With HSE, we obtain for the F_O–Y_Zr pair in m-ZrO2 (charge -1, spin 1/2, on the O site with 3 Zr at a mean 2.09 Å, about C1 symmetry, nucleus: F with 2 Zr at 2.18 to 2.24 Å, 1 Y at 2.24 Å and 1 O at 2.51 Å, part of the defect, 2.18 Å from the atom with the most spin) (remark: in a test radical the isotropic part was over 25% off the all-electron value) an isotropic ¹⁹F hyperfine coupling constant of 6.85 MHz and an anisotropic ¹⁹F hyperfine constant b (A∥ = a + 2b) of 7.22 MHz.
Calculations on Ca on Hf's site next to F on O's site in monoclinic HfO2 [P21/c] (charge 0, spin 1/2, on the O site with 3 Hf at a mean 2.08 Å, about C1 symmetry, nucleus: F with 2 Hf at 2.09 to 2.22 Å and 1 Ca at 2.23 Å, part of the defect, 2.94 Å from the atom with the most spin) with PBEsol on HSE06 geometries (remark: this charge is never the stable one; in a test radical the isotropic part was over 25% off the all-electron value) yield an isotropic ¹⁹F hyperfine coupling constant of -0.62 MHz and an anisotropic ¹⁹F hyperfine constant b (A∥ = a + 2b) of 3.47 MHz.